Calculated properties

With one-shot HSE06 on r2SCAN+rVV10 orbitals and geometries, we obtain for a free-standing (010) film of 6 cation layers cut from polar orthorhombic (Pca21) ZrO2 (polar axis c, 2×1 cell, bare, doped with 1 Ge for Zr per 54 Å² cell, dopants in the second cation layer) (remark: the same calculation in r2SCAN+rVV10 missed its lab check) a Ge segregation energy from the middle of the slab, negative values favourable of -0.380 eV per Ge.